First-principles data

MACE-MPA-0 (machine-learned potential) predicts that TaW2Mo [No. 44] has a softest optical mode frequency at q = 0 (negative if unstable) of 142.9 cm-1.
SOGGA predicts that SrCa3Pd4 [No. 123] has a calculated energy band gap of 0.00 eV.
MS1 gives the neutral potassium vacancy (VK) (8-fold site) in K2NaBP2 [No. 12] (36-atom cell) (remark: doubtful: the moment doesn't fit the electron count, so bands are partly filled on this k-mesh) a M_tot per cell of 0.720 μ_B and a max. atomic spin moment ms of 0.077 μ_B.
LDA gives the (11-20) Cs3Cl2Br surface [No. 164] (12.4 Å film) a calculated minimum direct band gap of 3.654 eV.
PBEsol gives a tin-on-cobalt substitution (SnCo) in Co8PdS8 [No. 139] (1 in 16) an electronic density of states near the Fermi level (within about 0.4 eV) of 0.612 states/eV per atom.
LDA predicts that Cl substituting for Te (site 2 of 2) in Sn2AsTe [P-3m1] (1 in 9) (remark: doubtful: it includes the strain energy of another functional's geometry) has an energy of substitution of -1.01 eV.
HSE06 predicts that Al substituting for Ga in Hf2GaAs3 [P-4m2] (1 in 8) has an electronic density of states near the Fermi level (within about 0.4 eV) of 0.278 states/eV per atom.
r2SCAN gives the neutral selenium vacancy (VSe) (site 3 of 3) in Y6ZnSe5 [No. 12] (36-atom cell) an electronic density of states near the Fermi level (within about 0.4 eV) of 0.381 states/eV per atom.
PBEsol gives the neutral indium vacancy (VIn) (site 1 of 2) in In2Ga2Al3Sb7 [No. 1] (28-atom cell) a calculated maximum gap around the Fermi energy of 0.381 eV and a calculated occupied-unoccupied gap of 0.000 eV.
optB88-vdW predicts that the neutral iron vacancy (VFe) in Ba3SrFe2O9 [No. 164] (45-atom cell, from the pure elements) (remark: not the ground state; doubtful: it includes the strain energy of another functional's geometry) has an E_form of 8.53 eV.
rev-vdW-DF2 gives the (010) Rh2AgZn3 surface [No. 65] (19.0 Å film) a calculated energy band gap of 0.00 eV.
r2SCAN predicts that the neutral bromine vacancy (VBr) in Cs2ZrCl4Br2 [No. 12] (36-atom cell, from the pure elements) has an E_form of 3.50 eV.